Calculated properties

Compound & Symmetry & Case & Method & Remark & Result \\
\hline
monoclinic BAsSe₃ & P2₁/c, No. 14 & - & r2SCAN+rVV10 & - & V/N 26.2 Å3/atom \\
CoGa2S4 & I-4 & - & DFT (r2SCAN) & - & incompressibility 51 GPa \\
orthorhombic V₅HfO₁₄ & Pca2₁, No. 29 & - & r2SCAN+U & - & G 35 GPa; E 87 GPa \\
Ba2MgHgP2F2 & P-4m2 & - & r2SCAN+rVV10 & - & G 32 GPa; E 81 GPa \\
WFeGe & F-43m & - & DFT (r2SCAN) & - & ρ 11.88 g/cm3; crystal binding energy relative to isolated atoms 5.46 eV atom⁻¹ \\
monoclinic Al₃ScCaO₇ & P2₁, No. 4 & - & HSE06 with spin-orbit coupling where it matters, over all directions & - & m_e* 0.51 mₑ \\
B2 nickel monoaluminide & Pm3̄m, No. 221 & (1 1 0) facet, slab: large & RPBE & - & RPBE adsorption energy of C 2.54 eV; CH₃ adsorption energy (RPBE) 1.14 eV; RPBE adsorption energy difference ΔE_C − ΔE_CH₃ 1.40 eV \\
Rb3PbLa4Ta5O21 & P21/m & - & DFT (r2SCAN) & - & ρ 6.61 g/cm3; E_hull (compound itself excluded from the hull) 45 meV atom⁻¹; crystal binding energy relative to isolated atoms 6.63 eV atom⁻¹ \\
BaCu3PaSe5 & C2/m & (100) surface & DFT (r2SCAN) & - & surface energy σ 0.27 J m⁻² \\
tetragonal Ba₈As₂Se₅ & I4/mmm, No. 139 & - & r2SCAN+rVV10 & - & magnetic moment 0.00 μB per atom \\
monoclinic ordered Cd₀.₅Zn₀.₅SnN₂ & Pc, No. 7 & - & r2SCAN+rVV10 & - & ρ 6.80 g/cm3; E_hull (compound itself excluded from the hull) 45 meV atom⁻¹; crystal binding energy relative to isolated atoms 3.68 eV atom⁻¹ \\
monoclinic Mo₁₅TiMg₈O₃₂ & C2/m, No. 12 & - & r2SCAN+U & - & incompressibility 158 GPa \\
hexagonal Al₃Zr₃C₅ & P6₃/mmc, No. 194 & isolated O impurity & DFT (r2SCAN) & - & C-site substitutional solution enthalpy of O -4.20 eV; E_sol(O_C) at the solubility limit 1.19 eV; ΔV per O-for-C substitution -1.3 Å^3 \\
monoclinic Y₇As₃Se₆ & C2/m, No. 12 & - & hybrid DFT (HSE06) & - & calculated minimum direct band gap 1.05 eV; bandgap calculated with spin–orbit coupling (SOC) 0.39 eV \\
tetragonal Ti₈N₅ & P4̄m2, No. 115 & - & DFT (r2SCAN) & - & crystal elongation from the Wulff construction 1.01; flatness of the Wulff construction 1; proportion of the equilibrium particle surface occupied by the dominant facet type 65 %; surface energy weighted by Wulff facet area fractions 1.83 J m⁻²; formation energy ΔE_f for a 5 nm crystallite -1.388 eV atom⁻¹ \\
rhombohedral Al₃Cd₂Ag₄ & R3m, No. 160 & - & RPA on RPBE's orbitals, for r2SCAN's lowest face & - & RPA surface energy 0.72 J m⁻² \\
Ti2TaP6TeO24 & R3 & start: r²SCAN & G0W0@r2SCAN & - & smallest direct energy gap from single-shot GW with r²SCAN orbitals and eigenvalues 3.72 eV; lowest direct bandgap relative to the fundamental bandgap (one-shot GW from r2SCAN) 0.07 eV \\
rhombohedral BeMn₁₅VNb₁₅ & R3m, No. 160 & - & DFT (r2SCAN) & - & magnetic moment 0.00 μB per atom \\
orthorhombic K₂N₂O₅ & Pmc2₁, No. 26 & (0 1 1) facet & DFT (r2SCAN) & may be polar & surface energy σ 0.22 J m⁻² \\
CrNb4V2SiO20 & Pm & - & r2SCAN+rVV10 & - & V/N 15.9 Å3/atom \\
chalcopyrite lithium gallium telluride & - & - & DFT (r2SCAN) & - & r2SCAN electronic dielectric constant 6.66 \\
monoclinic Ag₂Pt & C2/m, No. 12 & (0 0 1) facet, slab: large & DFT (r2SCAN) & - & ΔE_O* (r2SCAN) 1.24 eV; ΔE_ads(OH) at the r²SCAN level 0.54 eV; r²SCAN adsorption energy difference ΔE_O − ΔE_OH 0.70 eV \\
rhombohedral Cd₁₅Hg₁₁AgTe₂₀Se₆ & R3m, No. 160 & spin-paired calculation & r2SCAN+rVV10 & - & V/N 34.4 Å3/atom \\
MoN2 & R-3m & - & r2SCAN+rVV10 & - & ρ 7.26 g/cm3; E_hull (compound itself excluded from the hull) 281 meV atom⁻¹; crystal binding energy relative to isolated atoms 5.40 eV atom⁻¹; density of states at the Fermi level 0.32 per eV per atom \\